{"formula": "La5In2Si2", "sg": "Cmce", "xc": "r²SCAN", "⟨q_Bader⟩(La) [e]": 1.20, "⟨q_Bader⟩(In) [e]": -1.39, "⟨q_Bader⟩(Si) [e]": -1.61}